1. tetragonal CoRuO4 [I4_1md]: r²SCAN+U E_f -1.15 eV per atom